Simulation summary

We ran r2SCAN+rVV10 on polar orthorhombic ZrO₂ (space group 29) with a cation-site Ge fraction of 6.25% (in-plane cell vectors of the polar phase's (111) plane scaled by 0% biaxial strain, own orientation of lowest energy, one special quasi-random Zr₃₀Ge₂O₆₄ cell) and found that its mean Bader charge on Ge atoms is 2.52 e, its mean Bader charge on Zr atoms is 2.69 e and its mean Bader charge on O atoms is -1.34 e.

When non-polar orthorhombic (Pbcn) HfO2 with Ge on 37.5% of the cation sites (stress-free, one quasi-random Hf20Ge12O64 cell) is calculated with r2SCAN+rVV10, the mean Bader charge on Ge atoms is 2.55 e, the mean Bader charge on Hf atoms is 2.73 e and the mean Bader charge on O atoms is -1.33 e.